Computed values

Formula	Symmetry	Case	Method	Remark	Substitution energy [eV]
kesterite SnZnCuAgSe<sub>4</sub>	-	Bi<sub>Sn</sub> center, substituted fraction x = 1/4	PBEsol	-	0.86
Ag<sub>5</sub>LaBa<sub>2</sub>S<sub>6</sub>	C2/m	O<sub>S</sub> center (next to 5 Ag), substituted fraction x = 1/12	r2SCAN	-	0.13
Al<sub>7</sub>Rh<sub>2</sub>Ru<sub>5</sub>	P2/m	Ag<sub>Ru</sub> center (site 2 of 3), substituted fraction x = 1/10	BEEF-vdW	-	0.76
Ag<sub>5</sub>MgCa<sub>4</sub>	P4/mmm	Hf<sub>Ca</sub> center (8-fold site), substituted fraction x = 1/16	vdW-DF-C09	doubtful: it includes the strain energy of another functional's geometry	1.11
CuSiO<sub>3</sub> (copper metasilicate)	Pmma	Mg<sub>Si</sub> center, substituted fraction x = 1/8	HSE06	not the ground state; doubtful: it includes the strain energy of another functional's geometry	5.53
SnAg<sub>8</sub>	I4/mmm	Cu<sub>Ag</sub> center (next to 10 Ag and 2 Sn), substituted fraction x = 1/24	PET-OMat-S (machine-learned potential)	-	0.33
corundum-type titanium(III) oxide	-	Sc<sub>Ti</sub> center, substituted fraction x = 1/16	r2SCAN+rVV10	-	-1.31
TiHf<sub>3</sub>Se<sub>8</sub>	P-3m1	As<sub>Se</sub> center (site 3 of 4), substituted fraction x = 1/24	rVV10	-	1.48